| Formula | Case | Theory | Remark | EB(Ti 2p3/2) (EF = 0, calibrated to one experimental line) [eV] |
|---|---|---|---|---|
| clean (111) surface of palladium | Ti atom (in C6H18N3Ti; bonded to 3 N, and to 3 Pd of the surface) of the adsorbed product of the step Ti(NMe2)4 → Ti(NMe2)3* + NMe2*, θ = 0.95 nm⁻² | r2SCAN ΔSCF on r2SCAN+rVV10 geometries | its lab check passed, but had no case like this; its calibration, in a metal, may not carry over; the product may have lower forms; less sure for a transition metal in a compound | 455.06 |